{"formula": "CoMnS₂", "sg": "P4̄m2", "xc": "r2SCAN+rVV10", "remark": "without LO-TO splitting", "ω_max(Γ) [1/cm]": 429}
{"formula": "Ga₃Al₃InP₄Sb₃", "sg": "Cm", "xc": "DFT (r2SCAN)", "average volume per atom [Å³/atom]": 24.5}
{"formula": "CdMn₂Si", "sg": "P4/mmm", "xc": "PET-OMat-S (machine-learned potential)", "remark": "without LO-TO splitting", "ω_max(Γ) [1/cm]": 330}
{"formula": "ZrSi₃CGe₃", "sg": "R3m", "xc": "r2SCAN+SOC", "ΔE_f [eV atom⁻¹]": -0.02}